Ga3NPSb (P3m1, trigonal), at 6 GPa
functional: DFT-r2SCAN
remark: doubtful
density of states within about 0.2 eV of the Fermi energy: 0.159 states/eV per atom